Calculated properties

* tin(100) in contact with indium tantalate (010) (wolframite type): r²SCAN+rVV10 interfacial separation 2.23 Å
* gold(111) in contact with sodium oxide (110) (antifluorite type): r²SCAN+rVV10 interfacial separation 2.46 Å
* tungsten(110) in contact with scandium oxide (110) (bixbyite type): r²SCAN+rVV10 interfacial separation 1.78 Å
* antimony(0001) in contact with zirconia(−111) (baddeleyite structure): r²SCAN+rVV10 interfacial separation 2.00 Å
* Pd(111) on C(0001) (graphite structure): r²SCAN+rVV10 interfacial separation 3.10 Å
* tungsten(110) in contact with tantalum pentoxide (110) (B-type pentoxide type): r²SCAN+rVV10 interfacial separation 1.63 Å
* silver(111) in contact with sodium tantalate (120) (orthorhombic perovskite type): r²SCAN+rVV10 interfacial separation 2.13 Å
* Os(0001) on SrHfO3(001) (orthorhombic perovskite structure): r²SCAN+rVV10 interfacial separation 1.69 Å
* lead(111) in contact with zirconia(111) (baddeleyite structure): r²SCAN+rVV10 interfacial separation 2.62 Å
* Pd(001) on WO3(001) (monoclinic tungsten trioxide structure): r²SCAN+rVV10 interfacial separation 1.65 Å
* antimony(0001) in contact with silicon carbide (11−20) (4H structure): r²SCAN+rVV10 interfacial separation 2.14 Å
* lead(111) in contact with yttrium orthovanadate (100) (zircon type): r²SCAN+rVV10 interfacial separation 2.57 Å
* nickel monoaluminide (110) in contact with BaO-terminated barium titanate (001) (cubic perovskite type): r²SCAN+rVV10 (remark: the interface didn't stay intact) interfacial separation 2.54 Å
* rhodium(001) in contact with carbon(110) (diamond structure): r²SCAN+rVV10 interfacial separation 1.84 Å
* silver(111) in contact with zirconia(100) (polar orthorhombic hafnia structure): r²SCAN+rVV10 interfacial separation 2.19 Å
* rhenium(0001) in contact with lithium niobate (11−20) (lithium niobate type): r²SCAN+rVV10 interfacial separation 1.29 Å
* indium(101) in contact with calcium fluoride (111) (fluorite type): r²SCAN+rVV10 interfacial separation 2.88 Å
* Cu(111) on TaN(001) (rock salt structure): r²SCAN+rVV10 interfacial separation 2.29 Å
* iron(110) in contact with alumina(01−12) (corundum structure): r²SCAN+rVV10 interfacial separation 2.04 Å
* La(001) on CeO2(111) (fluorite structure): r²SCAN+rVV10 interfacial separation 1.21 Å
* CuZn(110) in contact with hafnium oxide (100) (polar orthorhombic hafnia structure): r²SCAN+rVV10 interfacial separation 1.84 Å
* palladium(111) in contact with Sr-terminated strontium hafnate (101) (orthorhombic perovskite type): r²SCAN+rVV10 interfacial separation 2.39 Å
* ruthenium(0001) in contact with zirconium silicate (101) (zircon type): r²SCAN+rVV10 interfacial separation 2.20 Å
* Rh(001) on TiO2(101) (anatase structure): r²SCAN+rVV10 interfacial separation 1.71 Å
* iron(110) in contact with titanium dioxide (100) (rutile structure): r²SCAN+rVV10 interfacial separation 1.38 Å
* cobalt(0001) in contact with scandium oxide (110) (bixbyite type): r²SCAN+rVV10 interfacial separation 1.80 Å
* CuPd(110) in contact with disilicon dinitride oxide (110) (sinoite type): r²SCAN+rVV10 interfacial separation 1.77 Å
* iron(110) in contact with yttrium fluoride (111) (β-YF3 type): r²SCAN+rVV10 interfacial separation 1.95 Å
* aluminum(111) in contact with tantalum pentoxide (100) (B-type pentoxide type): r²SCAN+rVV10 interfacial separation 2.01 Å
* Au(001) on MgGa2O4(001) (spinel structure): r²SCAN+rVV10 interfacial separation 2.58 Å
* tungsten(110) in contact with Zr-terminated strontium zirconate (101) (orthorhombic perovskite type): r²SCAN+rVV10 interfacial separation 1.75 Å
* CuAu(101) in contact with zirconia(−111) (baddeleyite structure): r²SCAN+rVV10 interfacial separation 1.93 Å